Computed values

According to r²SCAN, tetragonal Pt3IrSr2Ge4 (P-4m2) has an absorption of a small sphere in water (400 to 700 nm) of 26 μm²/μm³ and an absorption of a small sphere in water (700 to 1350 nm) of 5.2 μm²/μm³.